the gas-phase reaction Sc(OiPr)3 + NH3 → Sc(NH2)(OiPr)2 + iPrOH was studied in ωB97M-V//PBE0-D3(BJ) (remark: not checked against measurements; the saddle lies below the separated products; the reactants first form a complex; the barrier from the reactants' complex may be much higher), where its Δ‡H (one step, 298 K, from separated reactants) equals -30.5 kJ/mol, its Gibbs free energy of activation at 298 K and 1 bar (one step, relative to separated reactants) equals 25 kJ/mol, its Gibbs free energy of activation at 500 K and 1 bar (one step, relative to separated reactants) equals 63 kJ/mol and its Gibbs free energy of activation at 700 K and 1 bar (one step, relative to separated reactants) equals 101 kJ/mol.